HSE predicts that P$_{N}$ (site 1 of 3) in SrMg$_{2}$CrN$_{4}$ (No. 31) (1 out of 16) has a substitution energy of 0.83 eV.

GGA-PBEsol gives Ga$_{In}$ (site 7 of 7) in In$_{7}$NP$_{3}$As$_{3}$ (No. 44) (1 out of 14) a substitution energy of -0.30 eV.

r2SCAN+SOC predicts that Be$_{Ga}$ (site 3 of 4) in ordered In$_{0.5}$Ga$_{0.5}$P$_{0.375}$As$_{0.625}$ (No. 156) (1 out of 12) has a substitution energy of 0.78 eV.

PET-OMat-S (machine-learned potential) gives Zn$_{Ga}$ in Y$_{2}$Ir$_{3}$Ga (No. 194) (1 out of 6) a substitution energy of 0.68 eV.

SevenNet-0+D3(BJ) (machine-learned potential) gives Si$_{B}$ in LiBC$_{4}$N$_{4}$ (No. 215) (1 out of 4) a substitution energy of 1.27 eV.

GGA-PBEsol predicts that Co$_{Ni}$ (site 2 of 2) in RuNi$_{4}$Si$_{10}$ (No. 12) (1 out of 12) has a substitution energy of -0.51 eV.

optB86b-vdW predicts that a vanadium dopant on a silver site in orthorhombic AgCNS (1 out of 8) (remark: doubtful: it includes the strain energy of another functional's geometry) has a substitution energy of 0.34 eV.

r2SCAN+D3(BJ) gives Cd substituting for Al (site 2 of 4) in Al2TeSe (P3m1) (1 in 16) (remark: doubtful) a substitution energy of 0.81 eV.

rVV10 predicts that Al$_{Nb}$ in Zr$_{3}$NbTe$_{8}$ (No. 166) (1 out of 4) has a substitution energy of 0.62 eV.

r²SCAN predicts that In$_{Zn}$ in Ca$_{3}$Zn$_{2}$As$_{4}$ (No. 12) (1 out of 8) has a substitution energy of 0.43 eV.

HSE predicts that Cd$_{Cu}$ (site 1 of 2) in AuCu$_{3}$ (No. 139) (1 out of 24) has a substitution energy of 0.04 eV.

GGA-PBEsol predicts that Mn$_{Mg}$ in MgTaPd$_{6}$ (No. 123) (1 out of 4) has a substitution energy of 1.29 eV.

r2SCAN+D3(BJ) predicts that Sb$_{P}$ (site 1 of 3) in AlB$_{4}$P$_{3}$As$_{2}$ (No. 160) (1 out of 12) has a substitution energy of 1.67 eV.

HSE predicts that Lu substituting for La in La2Zn3Ga4Sn (C222) (1 in 6) has a substitution energy of 1.34 eV.

r²SCAN predicts that Sn$_{Si}$ in ordered BeSiP$_{1.5}$As$_{0.5}$ (No. 5) (1 out of 16) (remark: doubtful: the cell isn't fully relaxed) has a substitution energy of 0.80 eV.

MACE-MPA-0 (machine-learned potential) gives Ge substituting for Si in Mn3Si (P4/mmm) (1 in 8) a substitution energy of 0.98 eV.

GGA-PBEsol gives Ga substituting for Al in WFe4Al (F-43m) (1 in 4) a substitution energy of 0.59 eV.

HSE gives Sn$_{Ga}$ in AgCu$_{2}$GaS$_{4}$ (No. 121) (1 out of 4) a substitution energy of 0.13 eV.

GGA-PBEsol gives Au$_{Cu}$ in NiCuAl$_{2}$ (No. 225) (1 out of 8) a substitution energy of 0.19 eV.

r2SCAN-L gives Sc$_{Zr}$ in ordered ZrSb$_{0.5}$P$_{0.5}$ (No. 194) (1 out of 16) (remark: doubtful: it includes the strain energy of another functional's geometry) a substitution energy of -0.13 eV.

GGA-PBEsol gives As$_{In}$ in face-centered tetragonal In (1 out of 32) a substitution energy of 0.34 eV.

optB88-vdW predicts that Cd$_{Hg}$ in montroydite (HgO) (1 out of 16) (remark: doubtful: it includes the strain energy of another functional's geometry) has a substitution energy of -1.16 eV.

r²SCAN gives Ge$_{Ga}$ in Ta$_{10}$Ga$_{6}$N (No. 162) (1 out of 12) a substitution energy of -0.25 eV.

HSE gives Li$_{Cu}$ in Cu$_{3}$AsS$_{4}$ (No. 215) (1 out of 12) (remark: doubtful: it includes the strain energy of another functional's geometry) a substitution energy of -1.65 eV.

r2SCAN+D3(BJ) gives I substituting for Se (site 6 of 6) in Hf4SSe6Te (P3m1) (1 in 24) a substitution energy of 0.70 eV.

DFT-LDA gives Ag substituting for Cd in CdZn3Se3Te (R3m) (1 in 4) (remark: doubtful: it includes the strain energy of another functional's geometry) a substitution energy of 1.38 eV.

GGA-PBEsol predicts that Zr$_{Sc}$ in MgSc$_{2}$Co (No. 123) (1 out of 16) has a substitution energy of 0.36 eV.

GGA-PBEsol gives Pb substituting for In in ZrZnInAl (Pmmm) (1 in 8) a substitution energy of 0.91 eV.

HSE predicts that Pb$_{As}$ (4-fold site) in Ca$_{2}$TiRh$_{4}$As$_{3}$ (No. 115) (1 out of 9) has a substitution energy of 1.89 eV.

r2SCAN+SOC gives P$_{N}$ (next to 3 In, 2 Sc and 1 Y) in ordered YSc$_{0.5}$In$_{0.5}$N$_{2}$ (No. 25) (1 out of 16) (remark: doubtful: it includes the strain energy of another functional's geometry) a substitution energy of 1.73 eV.

HSE gives Zn substituting for Cu (site 2 of 2) in Cu2I3 (Cc) (1 in 12) a substitution energy of -1.63 eV.

HSE predicts that Cd$_{Ir}$ in tetragonal VIr (1 out of 16) has a substitution energy of 1.33 eV.